Q: What does r2SCAN+rVV10 give for N2 adsorbed on bare MgO(100) (coverage 0.71 per nm², intact)?
A: The shortest N-Mg bond length between adsorbate and surface is 2.41 angstrom and the largest Δr(N–N) upon adsorption is 0.001 angstrom.